First-principles data

According to PBE0-D3(BJ)/SMD//B3LYP-D4, the aqueous cleavage of the Si-Si bond of Si(SiH3)F2-SiH3 (a cluster model of silicon) by HF with HCl (3 further explicit waters, etchant at 1 mol/L, its parts already together, associative path) (remark: this method missed its lab check) has a largest free energy barrier at 25 °C measured from the reactants or any preceding minimum of 111.5 kJ mol⁻¹ and a common logarithm of the transition-state theory (TST) rate per bond per second with 1 molar pre-associated etchant at 25 °C of -6.7.
According to PBE0-D3(BJ), the gas-phase reaction HfF(OH)3 → Hf(OH)3 + F has a r(Hf-F), leaving ligand, reactant geometry of 1.912 Å, an overall Wiberg-Mayer bond order between the leaving ligand and the rest of the complex of 0.78, an inverse compliance constant of the breaking bond of 388 N/m, a q_Bader(leaving ligand) in the reactant of -0.73 e and a D_e (frozen fragment geometries) of 670 kJ mol⁻¹.
According to GGA-PBEsol, a periodic (100) heterostructure of rutile-structured TiO2 and HfO2 (period of 3 + 3 cation planes, relaxed to zero stress, P2, referred to the parent rutile axes) (remark: not checked against measurements; undoped rutile TiO2 comes out much too soft) has an average Ti polar off-centering along a of 0.000 Å, an average polar displacement of Ti along b of 0.000 Å and an average polar displacement of Ti along c of 0.225 Å.
According to r²SCAN ΔSCF on r²SCAN+rVV10 geometries, a Ni atom (bonded to 8 C) of intact adsorbed NiCp2 on bare NiSi(010), in the setting Pnma, whose b is the shortest axis (coverage 0.89 per nm²) (remark: its lab check passed, but had no case like this; the thin slab distorts; the surface is metastable, as it has a lower form; partly dissociated, with a bond stretched by over 18%; less sure for a transition metal in a compound) has an initial-state contribution to the Ni 2p3/2 core-level shift relative to the substrate peak of -0.98 eV.
At the harmonic transition-state theory on r²SCAN+rVV10//rev-vdW-DF2 level, the elementary step Rh(C2H5)(PF3)2* + H* → Rh(PF3)2* + C2H6* on Rh(111) (remark: the same calculation in rev-vdW-DF2 missed its lab check on barriers; the slab's lower magnetic state isn't used) shows a log10 of the forward rate constant in s⁻¹ at 200 °C, per site at unit coverages of 4.3, a log10 of the forward rate constant in s⁻¹ at 300 °C, per site at unit coverages of 5.9, a log10 of the forward rate constant in s⁻¹ at 400 °C, per site at unit coverages of 7.0 and a log10(k_rev/s⁻¹) at 300 °C, per site at unit coverages of 7.6.
According to DD-RSH-CAM, an interstitial As atom (As_i) in bixbyite indium(III) oxide [Ia-3, no. 206] (remark: a lower state may be missing; this method missed its lab check) has a most positive stable charge of 5 e and a lowest stable charge state of 0.00 e.
At the rev-vdW-DF2 level, the sublimation Al2(tBu)4(CH5N2)2(s) → Al2(tBu)4(CH5N2)2(g) (CH5N2 has SMILES C[N-]N) (molecular crystal, SG P21/c, 2 f.u./primitive cell, disordered structure treated as ordered) (remark: this method missed its lab check on differences between like compounds; this functional's sublimation energies depend on the pseudopotentials) shows a static sublimation energy without vibrational contributions of 133.9 kJ mol⁻¹, a heat of sublimation at 298 K (approximated as static energy − 2RT) of 128.9 kJ mol⁻¹, a crystal dissociation energy into unrelaxed monomers of 142.5 kJ mol⁻¹ and a conformational energy change from the in-crystal to the relaxed gas-phase geometry of -8.6 kJ mol⁻¹.
According to transition-state theory on optB88-vdW//r²SCAN+rVV10 (no better than guessing on published processes), the initial uptake of HfCl4 after the inhibitor 3-hexyne (100 Pa; a full layer wherever it stays) on bare Ru(0001) versus amorphous HfO2 with 6.7 OH per nm² (precursor at 10 Pa) (remark: r2SCAN+rVV10 missed its lab check on sticking probabilities; first steps on ideal surfaces, not a film's selectivity; one patch of a glass that a learned potential made; the limits are for a further step that takes 1 s or no time; this approach missed its lab check on selectivity; uptake on HfO2 may be too high; uptake on Ru(0001) is rough) has a lower bound on the uptake rate on Ru(0001) relative to that on HfO2 at 150 °C, as log10 of -20.8, a lower bound on the uptake rate on Ru(0001) relative to that on HfO2 at 250 °C, as log10 of -20.1, a lower bound on the uptake rate on Ru(0001) relative to that on HfO2 at 350 °C, as log10 of -19.6, an upper bound on log10 of the uptake-rate ratio, Ru(0001) to HfO2, at 150 °C of -13.2, an upper bound on log10 of the uptake-rate ratio, Ru(0001) to HfO2, at 250 °C of -11.6 and an upper bound on log10 of the uptake-rate ratio, Ru(0001) to HfO2, at 350 °C of -10.4.